DFT results

Si3N4 in the amorphous state, reaction Si-N + H2S → Si-SH + H-N of one molecule with one Si-N bond, bond selected as typical, Si–N distance 1.74 Å, first shell of 4 N for the attacked Si and 3 Si for the leaving N, Si–N–Si angles involving the bond 109°, 130°; r²SCAN+rVV10 (remark: barely checked against measurements; a learned potential made the glass; other bonds change too; probably about 0.2 eV too low, to judge by coupled cluster on molecules; includes the molecule's move from another atom, where it may react more easily; the attacked bond doesn't fully break); barrier to reaction from the molecule's energetically most favourable state beside the bond 0.91 eV
otherwise H-covered Si(001)-2×1, reaction SiHCl3(g) → SiHCl2* + Cl* (dissociative adsorption; SiHCl2 goes to the Ge atom and Cl to the Si atom) at the two atoms of one dimer (bare Si and bare Ge), 2.36 nm² cell; ωB97M-V//r²SCAN+rVV10 (remark: r2SCAN+rVV10 missed its lab check on barriers); transition-state energy relative to the adsorbed state 0.28 eV; ETS relative to separated reactants -0.25 eV; energy barrier of the reverse step 2.11 eV; ΔE‡_overall, largest rise from any state to a subsequent one 0.28 eV
amorphous Ta2O5 with 4.7 OH/nm², reaction O-H* + RuCpEt(CO)2 → O-Ru(C5H5)(CO)2* + C2H6 (RuCpEt(CO)2 = dicarbonyl(cyclopentadienyl)(ethyl)ruthenium), 1.27 nm² surface unit cell; r²SCAN+rVV10 (remark: this method missed its lab check on barriers; one patch of a glass that a learned potential made; the slab has a lower form); ΔE‡ (from the adsorbed state) 1.14 eV; ETS relative to the separated reactants -0.01 eV
hydroxylated monoclinic ZrO2 (-111) surface with a bridging OH density of 4.5 nm⁻², reaction Mo(MeCp)(CO)2(NO) → Mo(MeCp)(CO)(NO)* + CO (Mo(MeCp)(CO)2(NO) = dicarbonyl(methylcyclopentadienyl)(nitrosyl)molybdenum), 1.33 nm² surface unit cell; optB88-vdW//r²SCAN+rVV10 (remark: r2SCAN+rVV10 missed its lab check on barriers; a lower path may exist); ΔE‡ (from the adsorbed state) 0.97 eV; ETS relative to the separated reactants -0.11 eV